An N atom (in C2H7NOSb; bonded to 2 C and Sb; accepting an H bond from O) of the adsorbed product of the step O-Sb(NMe2)2* + H2O → O-Sb(NMe2)(OH)* + HNMe2 (earlier: Sb(NMe2)3 binds at O-H and loses NMe2 as HNMe2) on α-cristobalite SiO2(101) with 4.9 single silanols per nm² (coverage 0.61 per nm²) was studied in r²SCAN+rVV10 (remark: the product may have lower forms), where its N-C bond length (min) equals 1.46 angstrom, its maximum N–C bond length equals 1.47 angstrom, its N–Sb bond length equals 2.04 angstrom, its H···acceptor distance of the hydrogen bond accepted from O equals 1.90 angstrom and its perpendicular height above the outermost heavy atom of the adsorbate-free substrate equals 2.0 angstrom.

An N atom (bonded to 2 C and Sn, and to W of the surface; one of 2 alike) of intact adsorbed Sn(NMe2)4 on pristine W(110) (coverage = 0.88/nm2) was studied in r²SCAN+rVV10 (remark: at best metastable, as a reacted form is lower), where its N-C bond length (min) equals 1.45 angstrom, its maximum N–C bond length equals 1.46 angstrom, its N–Sn bond length equals 2.28 angstrom, its N–W bond length to the surface equals 2.23 angstrom and its perpendicular height above the outermost heavy atom of the adsorbate-free substrate equals 2.3 angstrom.

Within r²SCAN+rVV10, an N atom (bonded to 2 C and Si) of intact adsorbed SiH2(NEt2)2 on non-crystalline InGaZnO$_4$ carrying 6.9 OH per nm² of surface (coverage = 0.43/nm2) (remark: one small patch, and a learned potential made the glass; the surface is metastable, as it has a lower form; at best metastable, as a reacted form is lower; a bond of the surface opens) is found to have a N-C bond length (min) of 1.45 angstrom, a maximum N–C bond length of 1.46 angstrom, a N–Si bond length of 1.74 angstrom and a perpendicular height above the outermost heavy atom of the adsorbate-free substrate of 2.5 angstrom.

An N atom (bonded to 2 C and Zr, and to Ru of the surface; one of 2 alike) of intact adsorbed ZrCp(NMe2)3 on pristine Ru(0001) (coverage = 0.99/nm2) was studied in r²SCAN+rVV10 (remark: partly dissociated, with a bond stretched by over 18%), where its N-C bond length (min) equals 1.46 angstrom, its maximum N–C bond length equals 1.47 angstrom, its N–Zr bond length equals 2.12 angstrom, its N–Ru bond length to the surface equals 2.26 angstrom and its perpendicular height above the outermost heavy atom of the adsorbate-free substrate equals 2.3 angstrom.